InGaZnO4 (amorphous), O atom (bonded to 1 In, 1 Ga and 2 Zn at 1.90 to 2.17 Å) (the higher in coupling of 2 such), quenched sample no. 5, free of defects by HSE06 on r2SCAN geometries (remark: such values missed their lab check; a learned potential made the glass) -> ¹⁷O QCC (C_Q) -3.03 MHz